{"compound": "tetragonal Sc4TiN4 (100)", "space_group": "I4/m", "system": "film thickness 13.9 Å", "method": "WC", "WF [eV]": 2.2}
{"compound": "hexagonal Mn3Ge (10-11)", "space_group": "P6_3/mmc", "system": "film thickness 12.0 Å", "method": "PBEsol", "remark": "doubtful", "WF [eV]": 3.9}
{"compound": "KAgF5", "space_group": "C2/m", "system": "(100) surface, 4.2 Å film", "method": "r²SCAN", "WF [eV]": 8.8}
{"compound": "rhombohedral Co3AgCu3 (11-20)", "space_group": "R3m", "system": "film thickness 3.8 Å", "method": "r²SCAN", "WF [eV]": 4.3}
{"compound": "tetragonal PtGaAl4 (110)", "space_group": "I4_1/amd", "system": "film thickness 10.5 Å", "method": "LDA", "WF [eV]": 4.7}
{"compound": "Sc4RuAg3", "space_group": "P4/mmm", "system": "(110) surface, 9.2 Å film", "method": "HSE06", "WF [eV]": 3.6}
{"compound": "cubic Ti6Al2C (111)", "space_group": "Fm-3m", "system": "film thickness 9.4 Å", "method": "r²SCAN", "remark": "doubtful", "WF [eV]": 4.2}
{"compound": "Ir3CuZn4", "space_group": "I4/mmm", "system": "(100) surface, 6.3 Å film", "method": "r²SCAN", "WF [eV]": 5.0}
{"compound": "trigonal Sc3AsS2 (10-10)", "space_group": "P-3m1", "system": "film thickness 9.6 Å", "method": "HSE06", "WF [eV]": 3.6}
{"compound": "monoclinic Ti3InN (100)", "space_group": "C2/m", "system": "film thickness 4.4 Å", "method": "r²SCAN", "WF [eV]": 3.9}
{"compound": "HfZrS2Te2", "space_group": "C2/m", "system": "sheet, 2 layers", "method": "MS-PBEl", "WF [eV]": 4.9}
{"compound": "orthorhombic Ru2PtAl3 (010)", "space_group": "Cmmm", "system": "film thickness 12.6 Å", "method": "HSE06", "WF [eV]": 4.9}
{"compound": "HfGeTe", "system": "(100) film, about 10 Å thick", "method": "HSEsol+SOC", "WF [eV]": 4.5}
{"compound": "ZnSn4", "space_group": "Ccce", "system": "(110) surface, 11.3 Å film", "method": "r²SCAN", "WF [eV]": 4.2}
{"compound": "tetragonal Ca5Mg4Al (101)", "space_group": "P4/mmm", "system": "film thickness 7.6 Å", "method": "LDA", "WF [eV]": 3.0}
{"compound": "monoclinic V10Mn (100)", "space_group": "C2/m", "system": "film thickness 6.9 Å", "method": "LDA", "WF [eV]": 4.2}
{"compound": "monoclinic Y2ZnSn (001)", "space_group": "P2_1/m", "system": "film thickness 7.9 Å", "method": "HSE06", "WF [eV]": 2.7}
{"compound": "monoclinic ZnInGa (001)", "space_group": "C2/m", "system": "film thickness 6.0 Å", "method": "PBEsol", "WF [eV]": 4.2}
{"compound": "tetragonal Ti2Ta5 (100)", "space_group": "I4/mmm", "system": "film thickness 4.9 Å", "method": "PBEsol", "WF [eV]": 3.7}
{"compound": "Ti2Pt2InBi", "space_group": "I-42d", "system": "(110) surface, 6.6 Å film", "method": "HSE06", "WF [eV]": 4.2}
{"compound": "tetragonal Lu2Au2Sn (100)", "space_group": "P4_2/mnm", "system": "film thickness 11.6 Å", "method": "r²SCAN", "WF [eV]": 3.7}
{"compound": "Ni2AgIn2", "system": "slab cut parallel to the (0001) plane, slab thickness of about 10 Å, indexed in the ordered cell, In atoms nearest the surface replaced with Pd", "method": "LDA", "WF [eV]": 4.4}
{"compound": "tetragonal Sr2Zr2Sb2OF2 (100)", "space_group": "I4/mmm", "system": "film thickness 4.3 Å", "method": "BLYP", "WF [eV]": 2.5}
{"compound": "CaAuAs", "system": "(11-20) film, about 11 Å thick (on the ordered crystal's own axes)", "method": "HSE06", "WF [eV]": 3.8}